With r²SCAN+rVV10, we obtain for tetragonal MgSnBi₂ in I-42d, No. 122 a dν/dP of the highest-wavenumber mode of 10.8 cm-1/GPa, a mode Grüneisen parameter γ(ω_max) of 1.62, a minimum phonon Gruneisen parameter with a low-frequency cutoff of 50 cm-1 of 1.2 and a K of 36 GPa.
Calculations on orthorhombic Mg₁₄ZnNiO₁₆ in Pmmm, No. 47 with r²SCAN+U yield a dν/dP of the highest-wavenumber mode of 3.3 cm-1/GPa, a mode Grüneisen parameter γ(ω_max) of 0.89, a minimum phonon Gruneisen parameter with a low-frequency cutoff of 50 cm-1 of 0.45 and a K of 171 GPa.
Calculations on tetragonal NiRhP in P4/nmm, No. 129 with r²SCAN yield a dν/dP of the highest-wavenumber mode of 2.6 cm-1/GPa, a mode Grüneisen parameter γ(ω_max) of 1.28, a minimum phonon Gruneisen parameter with a low-frequency cutoff of 50 cm-1 of 1.28 and a K of 234 GPa.
With r²SCAN+rVV10, we obtain for tetragonal In₂AlSb₃ in I-4m2, No. 119 a dν/dP of the highest-wavenumber mode of 6.1 cm-1/GPa, a mode Grüneisen parameter γ(ω_max) of 0.98, a minimum phonon Gruneisen parameter with a low-frequency cutoff of 50 cm-1 of -1.3 and a K of 50 GPa.